Within r²SCAN, amorphous tantalum hafnium oxide (Hf/(Ta+Hf) = 0.46) (remark: a learned potential made the glass) is found to have an ε_s of 18.828.
Within r²SCAN, amorphous Zn56Ga26Al10In8 oxide (remark: a learned potential made the glass) is found to have an ε_s of 12.964.
amorphous Si36Se33Te31 was studied in r²SCAN (remark: a learned potential made the glass), where its ε_s equals 7.971.
a-S-Se-Si (39 at.% Se and 11 at.% Si, balance S) was studied in r²SCAN (remark: a learned potential made the glass), where its ε_s equals 5.502.
Within r²SCAN, amorphous In73Sn27 oxide (remark: a learned potential made the glass) is found to have an ε_s of 15.872.
amorphous Ge28Sb19Se27Te26 was studied in r²SCAN (remark: a learned potential made the glass), where its ε_s equals 28.842.
amorphous Ge28S56Se16 was studied in r²SCAN (remark: a learned potential made the glass), where its ε_s equals 5.778.
Within r²SCAN, amorphous Ge7Se73Te20 (remark: a learned potential made the glass) is found to have an ε_s of 15.723.
a-Ge-Te-Se (38 at.% Te and 22 at.% Se, balance Ge) was studied in r²SCAN (remark: a learned potential made the glass), where its ε_s equals 20.114.
Within r²SCAN, amorphous Si60C22N18 at 2.381 g/cm³ (remark: a learned potential made the glass) is found to have an ε_s of 12.387.
Within r²SCAN, amorphous tantalum zirconium germanium oxide (Zr/(Ta+Zr+Ge) = 0.4, Ge/(Ta+Zr+Ge) = 0.2) (remark: a learned potential made the glass) is found to have an ε_s of 16.792.
a-AlYHfON (33.5 at.% Al, 6.2 at.% Y, 4.4 at.% Hf, 31.3 at.% O and 24.6 at.% N) was studied in r²SCAN (remark: a learned potential made the glass), where its ε_s equals 14.145.
Within r²SCAN, amorphous In56Al24Si20 oxide (remark: a learned potential made the glass) is found to have an ε_s of 11.639.
a-SiBON (29.4 at.% Si, 10.3 at.% B, 31.9 at.% O and 28.3 at.% N) was studied in r²SCAN (remark: a learned potential made the glass), where its ε_s equals 5.164.
Within r²SCAN, amorphous Hf64Si22Zr14 oxide (remark: a learned potential made the glass) is found to have an ε_s of 16.702.
amorphous silicon titanium phosphorus oxide (Si0.77Ti0.12P0.11O2.055) was studied in r²SCAN (remark: a learned potential made the glass), where its ε_s equals 4.523.
a-Se-Si (38 at.% Si, balance Se) was studied in r²SCAN (remark: a learned potential made the glass), where its ε_s equals 6.023.
Within r²SCAN, amorphous Hf58Al21Sc13Ta8 oxide (remark: a learned potential made the glass) is found to have an ε_s of 18.677.
Within r²SCAN, amorphous lanthanum titanium oxide (La0.81Ti0.19O1.595) (remark: a learned potential made the glass) is found to have an ε_s of 24.577.
a-Se-As-Ge-Si (17 at.% As, 11 at.% Ge and 10 at.% Si, balance Se) was studied in r²SCAN (remark: a learned potential made the glass), where its ε_s equals 7.594.
a-Te-Se-Ge (40 at.% Se and 14 at.% Ge, balance Te) was studied in r2SCAN+rVV10 (remark: a learned potential made the glass), where its ε(0) equals 34.9.
amorphous aluminum barium hafnium oxide (Ba/(Al+Ba+Hf) = 0.2, Hf/(Al+Ba+Hf) = 0.07) was studied in r²SCAN (remark: a learned potential made the glass), where its ε_s equals 9.986.
amorphous silicon gallium oxide (Si0.76Ga0.24O1.88) was studied in r²SCAN (remark: a learned potential made the glass), where its ε_s equals 4.908.
Within r²SCAN, amorphous tantalum tungsten germanium oxide (W/(Ta+W+Ge) = 0.25, Ge/(Ta+W+Ge) = 0.19) (remark: a learned potential made the glass) is found to have an ε_s of 14.174.
amorphous hafnium silicon aluminum oxide (Si/(Hf+Si+Al) = 0.24, Al/(Hf+Si+Al) = 0.23) was studied in r²SCAN (remark: a learned potential made the glass), where its ε_s equals 12.417.
Within r²SCAN, a-Te-Se-Ge-In (31 at.% Se, 26 at.% Ge and 8 at.% In, balance Te) (remark: a learned potential made the glass) is found to have an ε_s of 17.078.
Within r²SCAN, amorphous 77Ta₂O₅-23SiO₂ (mol%) (remark: a learned potential made the glass) is found to have an ε_s of 16.460.
Within r²SCAN, amorphous Sb12Ge11Se77 (remark: a learned potential made the glass) is found to have an ε_s of 10.967.
a-BAlSiON (28.8 at.% B, 10.8 at.% Al, 2.1 at.% Si, 47.8 at.% O and 10.5 at.% N) was studied in r²SCAN (remark: a learned potential made the glass), where its ε_s equals 4.837.
a-Si3N4 was studied in r²SCAN (remark: a learned potential made the glass), where its low-frequency dielectric constant equals 8.51 and its high-frequency relative permittivity equals 4.21.
a-Se-Ge-As (32 at.% Ge and 7 at.% As, balance Se) was studied in r²SCAN (remark: a learned potential made the glass), where its ε_s equals 10.196.
a-SiAlZrON (21 at.% Si, 9.9 at.% Al, 8.7 at.% Zr, 32 at.% O and 28.3 at.% N) was studied in r²SCAN (remark: a learned potential made the glass), where its ε_s equals 11.221.